The (110) surface plane of tetragonal B2PAs (I-42d, tetragonal) (thickness t = 8.2 Å) was studied in HSE06 hybrid DFT, where its surface energy equals 1.90 J/m².

tetragonal indium gallium phosphide InGa4P5 (I-4m2, tetragonal) was studied in HSE06 hybrid DFT, where its formation energy equals -0.46 eV per atom.

Within MACE-MPA-0 (machine-learned potential), substitutional Sc on the vanadium site (Sc_V) in 1T-vanadium disulfide (P-3m1, trigonal) (substituted fraction x = 1/9) (remark: doubtful: it includes the strain energy of another functional's geometry) is found to have a substitution energy of -1.51 eV.

A neutral Mn-on-Mg antisite defect (MnMg) (next to 12 Mg) in hexagonal Mg14YMn intermetallic (P-6m2, hexagonal) (32-atom supercell, elemental reference states) was studied in DFT (PBEsol), where its formation energy equals 1.18 eV.